[r2SCAN] Pt9LaCa2 (space group R-3m): La 5d electron count per atom (filled states) = 2.0, occupied La 5d band center relative to the Fermi level = -3.43 eV, La 4f electron count per atom (filled states) = 0.2, occupied La 4f band center relative to the Fermi level = -2.35 eV, Pt 5d electron count per atom (filled states) = 9.0, occupied Pt 5d band center relative to the Fermi level = -3.34 eV
[r2SCAN] Pr2O2CN2 (space group P-3m1): me* in the ab plane = 0.82 m_0, electron effective mass along the c axis = 3.5 m_0
[r²SCAN+rVV10] AuFr2Cl4 (space group P4/mmm): Au–Cl nearest-neighbor distance = 2.44 Å, Fr–Cl nearest-neighbor distance = 3.58 Å
[r2SCAN] Zr3N2S (space group P6_3/mmc): D(EF) = 0.26 per eV per atom